{"formula": "Ni4CdSrO8", "sg": "Imm2", "xc": "PBE+U", "lattice constant a [Å]": 8.033, "lattice constant b [Å]": 9.050, "lattice constant c [Å]": 5.113}
{"formula": "Cu2ZnSnSe4", "sg": "I-42m", "case": "-0.8% biaxial strain in the (110) plane", "xc": "DFT-PBEsol", "lattice constant a [Å]": 5.663, "lattice constant c [Å]": 11.24, "density [g/cm³]": 5.778, "mean distance to the nearest neighbour [Å]": 2.414, "shortest distance from Se to its first shell of neighbours [Å]": 2.380, "longest distance from Se to its first shell of neighbours [Å]": 2.587, "measured": "unstrained Cu2ZnSnSe4 (stannite, I-42m): a = 5.688, c = 11.341 Å (300 K), density = 5.67 g/cm³ (298 K)"}